First-principles data

DD-PBE0 on HSE06 geometries gives N on O's site next to Si on Hf's site in HfSiO4 (space group I41/amd) (charge -2, spin 1/2, about C1 symmetry, nucleus: O with 1 Si at 1.60 Å and 1 Hf at 2.11 Å, 2.5 Å from the atom with the most spin) an isotropic ¹⁷O hyperfine coupling a of -71.2 MHz, an axial ¹⁷O hyperfine coupling b (A∥ = a + 2b) of -5.48 MHz, a quadrupole coupling eQVzz/h of ¹⁷O of -2.48 MHz and a net spin on the atom (in its Voronoi cell) of 0.051 electrons.
DD-PBE0 on HSE06 geometries gives a hafnium substitutional on aluminum adjacent to the oxygen vacancy in α-alumina (space group R3̄c) (charge 0, spin 1/2, about C1 symmetry, nucleus: O with 4 Al at 1.85 to 2.02 Å, 3.27 Å from the atom with the most spin) an isotropic ¹⁷O hyperfine coupling a of -29.9 MHz, an axial ¹⁷O hyperfine coupling b (A∥ = a + 2b) of -4.96 MHz, a quadrupole coupling eQVzz/h of ¹⁷O of 2.30 MHz and a net spin on the atom (in its Voronoi cell) of 0.043 electrons.
HSE06 predicts that a nitrogen substitutional on oxygen adjacent to a zirconium substitutional on silicon in alpha-quartz silica (charge +2, spin 1/2, about C1 symmetry, nucleus: O with 2 Si at 1.58 to 1.64 Å, 2.75 Å from the atom with the most spin) has an isotropic ¹⁷O hyperfine coupling a of -4.61 MHz, an axial ¹⁷O hyperfine coupling b (A∥ = a + 2b) of -4.07 MHz, a quadrupole coupling eQVzz/h of ¹⁷O of -5.39 MHz, a field-gradient asymmetry η of 0.09, a net spin on the atom (in its Voronoi cell) of 0.021 electrons and a net s spin on the atom (in its PAW sphere) of 0.001 electrons.
DD-PBE0 on HSE06 geometries gives Be on Ga's site next to Mg on Ga's site in β-Ga2O3 (space group C2/m) (charge -1, spin 1/2, on the Ga site with 4 O at a mean 1.84 Å and the Ga site with 6 O at a mean 2.00 Å, about C1 symmetry, nucleus: O with 3 Ga at 1.86 to 1.96 Å, 2.61 Å from the atom with the most spin) an isotropic ¹⁷O hyperfine coupling a of -19.9 MHz, an axial ¹⁷O hyperfine coupling b (A∥ = a + 2b) of -14.6 MHz, a quadrupole coupling eQVzz/h of ¹⁷O of 4.43 MHz and a net spin on the atom (in its Voronoi cell) of 0.081 electrons.
HSE06 gives a silver substitutional on tin in rutile tin dioxide (space group P4₂/mnm) (charge -1, spin 1, about D2h symmetry, nucleus: O with 3 Sn at 2.04 to 2.08 Å, 4.69 Å from the atom with the most spin, mean of 2 alike) an isotropic ¹⁷O hyperfine coupling a of -5.48 MHz, an axial ¹⁷O hyperfine coupling b (A∥ = a + 2b) of -1.40 MHz, a quadrupole coupling eQVzz/h of ¹⁷O of 6.50 MHz, a field-gradient asymmetry η of 0.17, a net spin on the atom (in its Voronoi cell) of 0.015 electrons and a net s spin on the atom (in its PAW sphere) of 0.001 electrons.
HSE06 predicts that Al on Hf's site next to Sc on Hf's site in HfZrO4 (space group Pc) (polar orthorhombic phase, Hf and Zr in alternate (001) planes, charge -1, spin 1/2, about C1 symmetry, nucleus: O with 1 Sc at 2.04 Å, 1 Zr at 2.11 Å and 1 Hf at 2.16 Å, 2.81 Å from the atom with the most spin) (remark: this charge is never the stable one) has an isotropic ¹⁷O hyperfine coupling a of -7.94 MHz, an axial ¹⁷O hyperfine coupling b (A∥ = a + 2b) of -6.05 MHz, a quadrupole coupling eQVzz/h of ¹⁷O of 1.46 MHz, a field-gradient asymmetry η of 0.51, a net spin on the atom (in its Voronoi cell) of 0.034 electrons and a net s spin on the atom (in its PAW sphere) of 0.001 electrons.
DD-PBE0 on HSE06 geometries predicts that Cl on O's site next to Sc on Zr's site in monoclinic ZrO2 (space group P21/c) (charge +1, spin 1/2, on the O site with 3 Zr at a mean 2.09 Å, about C1 symmetry, nucleus: O with 3 Zr at 2.04 to 2.17 Å, 2.65 Å from the atom with the most spin) (remark: this charge is never the stable one) has an isotropic ¹⁷O hyperfine coupling a of -8.70 MHz, an axial ¹⁷O hyperfine coupling b (A∥ = a + 2b) of -9.07 MHz, a quadrupole coupling eQVzz/h of ¹⁷O of -0.88 MHz and a net spin on the atom (in its Voronoi cell) of 0.052 electrons.
r²SCAN on HSE06 geometries predicts that Mg on Ge's site in α-quartz GeO2 (space group P3121) (charge +1, spin 3/2, about C2 symmetry, nucleus: O with 2 Ge at 1.73 to 1.75 Å, 2.68 Å from the atom with the most spin, mean of 2 alike) (remark: a lower, rearranged state exists; the ground state is unsure; in a test radical the isotropic part was over 25% off the all-electron value) has an isotropic ¹⁷O hyperfine coupling a of -2.51 MHz and an axial ¹⁷O hyperfine coupling b (A∥ = a + 2b) of -4.34 MHz.